Calculated properties

optB86b-vdW predicts that LiNi [R-3m] (on the lattice of MgNi) has a net moment of 0.05 μB per atom.